First-principles data

Task: estimate the DFT-PBEsol result for the (001) surface plane of AlAs (aluminium arsenide) (space group Pa-3) (13.9-Å-thick slab).
Answer: γ_surf 0.63 J/m2